Simulation summary

MACE-MPA-0 (machine-learned potential) run on Mg4Pt2GaGe [P-6m2, hexagonal] finished: lowest optical phonon at the zone centre (negative if imaginary) = 64.25 cm⁻¹
WC run on L21 VCo2Sn finished: net moment = 0.73 μB per atom [measured: saturation moment per atom 0.302 μB (L2_1 Heusler)]
MACE-MPA-0 (machine-learned potential) run on ordered Sn0.1Ge0.3Si0.6 [Imm2, orthorhombic], [001], [010] shear strain component = +0.75% finished: energy relative to the unstrained cell = 0.151 meV/atom, shear stress = 0.289 GPa
r2SCAN run on In2MoO6 [I-42m] finished: volume = 12.9 Å³ per atom
GLLB-SC run on ordered Hg0.2Mg0.4Zn0.4Se0.2Te0.8 [Cm, monoclinic] finished: calculated smallest direct gap = 0.960 eV
PET-OMat-S (machine-learned potential) run on MnGa2SbO8 [Cmmm, orthorhombic] finished: volume = 10.8 Å³ per atom
PBEsol+U+SOC run on Sr2Cr2O5 [Pmmm, orthorhombic], ferromagnetic configuration finished: largest orbital moment on one atom, in size = 0.072 μB
r2SCAN run on MoReS2Te2 [Imm2, orthorhombic], biaxially strained by +0.8% in the (001) plane finished: density of states within about 0.4 eV of the Fermi level = 0.419 states/eV per atom, energy relative to the unstrained cell = 0.793 meV/atom, mean in-plane stress, positive in tension = 0.694 GPa
r2SCAN run on KScRu2O6 [P4/mmm, tetragonal], at 3 GPa finished: change in volume = -1.474 %
PET-OMat-S (machine-learned potential) run on Cd2HgBeTe4 [Cm, monoclinic] (remark: without LO-TO splitting) finished: top optical phonon = 423 cm⁻¹
PET-OMAD-S (machine-learned potential) run on Zr3Bi2Ga [Cmcm] finished: energy of formation = -0.40 eV per atom
PBEsol run on Hf2CrPt [P4/mmm, tetragonal] finished: longitudinal speed of sound in a polycrystal = 4.242 km/s, transverse speed of sound in a polycrystal = 2.129 km/s, elastic Debye temperature = 277.9 K